DFT results

compound	symmetry	theory	energy relative to the C2/m order with 44% unlike pairs [meV/atom]
Sc2InN3	P-3m1	PBEsol	-5.694